Calculated properties

In2AgMnSe3S (space group Cm) by r2SCAN meta-GGA (remark: doubtful: it includes the strain energy of another functional's geometry) => ΔE_mix vs. I-42m MnAgIn2Se4 and I-42m MnAgIn2S4 0.847 meV atom⁻¹